Stillinger-Weber (force field) run on ordered Hg0.5Zn0.5Se0.625S0.375 (space group #1) finished: K0 = 67 GPa
PET-OMat-S (machine-learned potential) run on Ca1 Sn2 Te3 (space group #164) finished: K0 = 39 GPa